Computed values

When a Zn atom (bonded to 4 O at 1.92 to 2.09 Å) in amorphous InGaZnO$_{4}$ generated with a cooling rate of 270 K/ps (defect-free, quenched sample 1) is calculated with HSE06 on r2SCAN geometries (remark: such values missed their lab check; a learned potential made the glass), the quadrupole coupling C_Q of ⁶⁷Zn is -21.0 MHz.